Simulation summary

Within PBEsol on HSE06 geometries, Mo on Si's site in diamond cubic Si (Fd-3m) (charge -1, spin 1/2, about D2d symmetry, nucleus: Si with 4 Si at 2.35 to 2.36 Å, 5.94 Å from the atom with the most spin, mean of 4 alike) (remark: the isotropic part lacks core polarization) is found to have a Si-29 contact hyperfine constant of -1.77 MHz and an anisotropic HF interaction constant b for ²⁹Si (defined by A∥ = a + 2b) of -0.54 MHz.
N on O's site next to interstitial H in α-quartz SiO2 (P3221) (charge -1, spin 1/2, about C1 symmetry, nucleus: Si with 4 O at 1.66 to 1.70 Å, 2.29 Å from the atom with the most spin) was studied in DD-PBE0 on HSE06 geometries (remark: this charge is never the stable one; the isotropic part lacks core polarization), where its Si-29 contact hyperfine constant equals -606 MHz and its anisotropic HF interaction constant b for ²⁹Si (defined by A∥ = a + 2b) equals -33.7 MHz.
P on Si's site in beta-Si3N4 (P63/m) (charge -2, spin 1/2, about C1 symmetry, nucleus: Si with 4 N at 1.73 to 1.74 Å, 5.55 Å from the atom with the most spin) was studied in PBEsol on HSE06 geometries (remark: this charge is never the stable one; the isotropic part lacks core polarization), where its Si-29 contact hyperfine constant equals -8.88 MHz and its anisotropic HF interaction constant b for ²⁹Si (defined by A∥ = a + 2b) equals -0.20 MHz.
Zn on Si's site in Si2N2O (Cmc21) (charge 0, spin 1, about C1 symmetry, nucleus: Si with 1 O at 1.61 Å and 3 N at 1.71 to 1.74 Å, 1.74 Å from the atom with the most spin) was studied in DD-PBE0 on HSE06 geometries (remark: the isotropic part lacks core polarization), where its Si-29 contact hyperfine constant equals 15.4 MHz and its anisotropic HF interaction constant b for ²⁹Si (defined by A∥ = a + 2b) equals 0.17 MHz.
Within r²SCAN on HSE06 geometries, C_i-F_i in 4H-silicon carbide (P6_3mc) (4H polytype, charge -2, spin 1/2, about Cs symmetry, nucleus: Si with 4 C at 1.80 to 1.93 Å and 1 F at 1.91 Å, 1.8 Å from the atom with the most spin, mean of 2 alike) (remark: the isotropic part lacks core polarization) is found to have a Si-29 contact hyperfine constant of -30.1 MHz and an anisotropic HF interaction constant b for ²⁹Si (defined by A∥ = a + 2b) of -3.95 MHz.